Formula; System; Theory; Remark; Core-level C 1s binding-energy shift (relative to C bonded to 2 H, C and Si in gaseous Si(nPr)(OMe)3, after adding the adsorbate-free surface's work function) [eV]
clean (110) surface of tungsten; "C atom (in C5H13O2Si; bonded to 2 H, C and Si) of reacted Si(nPr)(OMe)3 (split into C5H13O2Si (on W) and CH3O (on W)), adsorption density 0.67 nm⁻²"; PBEsol ΔSCF on r2SCAN+rVV10 geometries; "not checked against measurements; other products may be lower"; -0.63